DFT results

Within r2SCAN meta-GGA, monoclinic Ca$_2$InN$_2$ (space group C2/m) is found to have a G of 47.0 GPa, a Young's modulus of 116 GPa, a Poisson ratio of 0.24, a calculated density of 4.26 g/cm³, a bulk modulus of elasticity of 69.1 GPa and an elastic anisotropy (universal index) of 0.59. Within r2SCAN+U, triclinic B$_3$CuLi$_3$O$_7$ (space group P-1) is found to have an atomic volume of 9.6 A^3/atom. monoclinic Cs$_3$O$_5$Rb$_3$Zn$_2$ (space group Cm) was studied in HSE06 hybrid DFT, where its calculated bandgap energy equals 3.05 eV. orthorhombic Br$_5$FeRb$_3$ (space group Ibam) was studied in HSE06 hybrid DFT, where its largest absolute integrated magnetization in any Fe atomic sphere equals 3.53 μB.